Simulation summary

MgGa₅ (P6̄2m, #189); DFT (PBEsol); V/N: 18.1 Å3/atom